Computed values

Ba3AgAl4 [Pmmn] was studied in r²SCAN, where its calculated density equals 4.07 g/cm^3.
Within r²SCAN, Pb8Zr5Ti3O24 [Pm] is found to have a calculated density of 7.85 g/cm^3.